We ran PET-MAD-S 1.6 (machine-learned potential) on a magnesium-on-titanium substitution (Mg_Ti) (13-fold site) in ordered Zr0.5Ti1.5Ru (P4/mmm, no. 123) (site fraction 1/12) and found that its substitutional energy is 0.5 eV.

We ran HSE06 on a bromine-on-oxygen substitution (Br_O) (site 2 of 4) in α-Cu3O8V2 (site fraction 1/16) (remark: doubtful: it includes the strain energy of another functional's geometry) and found that its substitutional energy is 2.4 eV.

We ran PBEsol on a silicon-on-germanium substitution (Si_Ge) in GeScZn2 (P4/mmm, no. 123) (site fraction 1/8) and found that its substitutional energy is 0.1 eV.

When a niobium-on-tantalum substitution (Nb_Ta) in Ni6TaZn (P4/mmm, no. 123) (site fraction 1/4) is calculated with r2SCAN, the substitutional energy is 0.3 eV.

We ran TM on a tin-on-gallium substitution (Sn_Ga) (5-fold site) in Ga2O3 (R3m, no. 160) (site fraction 1/14) (remark: doubtful: it includes the strain energy of another functional's geometry) and found that its substitutional energy is 2.5 eV.

When Bi substituting for Sb (6-fold site) in KV3Sb5 (P6/mmm) (1 in 15) is calculated with OFR2, the substitutional energy is 0.7 eV.

When As substituting for S in SrLa2S2F4 (I4/mmm) (1 in 8) is calculated with PBEsol, the substitutional energy is 3.4 eV.

When a zinc-on-aluminum substitution (Zn_Al) (next to 8 Al, 1 Mo, 1 Ti and 2 W) in Al9MoTiW (Fmm2, no. 42) (site fraction 1/27) is calculated with PBEsol, the substitutional energy is -0.1 eV.